{"compound": "hexagonal SnGe", "space_group": "P63/mmc", "method": "LDA", "remark": "doubtful: it includes the strain energy of another functional's geometry", "relative energy E_rel (reference: I-4m2 structure) [meV/atom]": 45.14}
{"compound": "hexagonal SiIn", "space_group": "P63mc", "method": "r2SCAN", "remark": "doubtful: it includes the strain energy of another functional's geometry", "relative energy E_rel (reference: I-4m2 structure) [meV/atom]": -0.44}
{"compound": "monoclinic HfZrO4", "space_group": "P21/c", "method": "r2SCAN", "relative energy E_rel (reference: I-4m2 structure) [meV/atom]": 10.70}
{"compound": "cubic SiPb", "space_group": "Pm-3m", "method": "SevenNet-l3i5 (machine-learned potential)", "relative energy E_rel (reference: I-4m2 structure) [meV/atom]": -6.24}
{"compound": "wurtzite SiGe", "space_group": "P63mc", "method": "LDA", "remark": "doubtful: it includes the strain energy of another functional's geometry", "relative energy E_rel (reference: I-4m2 structure) [meV/atom]": 10.37}
{"compound": "SiGa", "space_group": "F-43m", "method": "LDA+SOC", "remark": "doubtful: it includes the strain energy of another functional's geometry", "relative energy E_rel (reference: I-4m2 structure) [meV/atom]": 95.02}
{"compound": "rhombohedral GeSb2Se4", "space_group": "R-3m", "method": "LDA", "remark": "doubtful: it includes the strain energy of another functional's geometry", "relative energy E_rel (reference: I-4m2 structure) [meV/atom]": 74.78}
{"compound": "wurtzite AlSb", "space_group": "P63mc", "method": "PBE", "remark": "doubtful: it includes the strain energy of another functional's geometry", "relative energy E_rel (reference: I-4m2 structure) [meV/atom]": -245.2}
{"compound": "tetragonal WVO4", "space_group": "I-4m2", "system": "starting from the F222 structure", "method": "PET-OMat-S (machine-learned potential)", "relative energy E_rel (reference: I-4m2 structure) [meV/atom]": -0.12}
{"compound": "low quartz (SiO2)", "method": "non-SCC DFTB (tight binding)", "relative energy E_rel (reference: I-4m2 structure) [meV/atom]": -9.84}
{"compound": "GeSb2S4", "space_group": "R-3m", "method": "PET-MAD-S 1.6 (machine-learned potential)", "remark": "doubtful: it includes the strain energy of another functional's geometry", "relative energy E_rel (reference: I-4m2 structure) [meV/atom]": 92.56}
{"compound": "rhombohedral GeSb2Te4", "space_group": "R3m", "method": "TPSS", "remark": "doubtful: it includes the strain energy of another functional's geometry", "relative energy E_rel (reference: I-4m2 structure) [meV/atom]": -97.05}
{"compound": "hexagonal SiSn", "space_group": "P63/mmc", "method": "GFN1-xTB (tight binding)", "remark": "doubtful: it relaxed to a cell whose proportions differ from the given one's by over 8%", "relative energy E_rel (reference: I-4m2 structure) [meV/atom]": 23.37}
{"compound": "beta-quartz GeO2", "method": "LDA", "relative energy E_rel (reference: I-4m2 structure) [meV/atom]": 52.02}
{"compound": "cubic SnSi2", "space_group": "Fm-3m", "method": "PET-OMat-S (machine-learned potential)", "relative energy E_rel (reference: I-4m2 structure) [meV/atom]": 594.2}
{"compound": "CdHgSeTe", "space_group": "R3m", "method": "RPBE", "remark": "doubtful: it includes the strain energy of another functional's geometry", "relative energy E_rel (reference: I-4m2 structure) [meV/atom]": 5.97}